Calculated properties

SrHfP2O8 (P-3m1, #164) | DFT-PBEsol | me* 0.65 mₑ
Cu2SiSe3 (Cc, #9) | DFT-PBEsol (remark: doubtful: it relaxed to a cell whose proportions differ from the given one's by over 8%) | mean atomic volume 20.4 Å³/atom